1. hexagonal Cu$_6$Ir$_3$Pt [No. 187], -2.4% biaxial strain in the (0001) plane: PET-OMAD-S (machine-learned potential) strain energy per atom 23.45 meV per atom, mean in-plane stress σ$_∥$ (positive = tensile) -13.04 GPa